Simulation summary

[r²SCAN with HSE06 band edges] CaMgSi₂O₆ (C2/c), point defect Al_Mg, in the growth that favours it most: defect formation energy of the +1 charge state for EF at the valence band edge = -3.89 eV, defect formation energy of the -1 charge state for EF at the valence band edge = 6.92 eV
[r²SCAN with HSE06 band edges] zincite (ZnO), point defect H_O, in the growth that favours it most (remark: further charges may be stable): defect formation energy of the +1 charge state for EF at the valence band edge = -0.82 eV, defect formation energy of the 0 charge state for EF at the valence band edge = 1.67 eV